Calculated properties

Ba3MoOSe4 in P-1 was studied in r2SCAN, where its ρ equals 5.11 g cm⁻³, its decomposition energy (negative if stable) equals 90 meV atom⁻¹, its cohesive energy of the solid equals 4.73 eV/atom and its total density of states (TDOS) at EF equals 0.09 per eV per atom.

Within r2SCAN, KCaLaGd2Y2O5Cl6 in Cm is found to have a ρ of 3.90 g cm⁻³, a decomposition energy (negative if stable) of 77 meV atom⁻¹ and a cohesive energy of the solid of 5.58 eV/atom.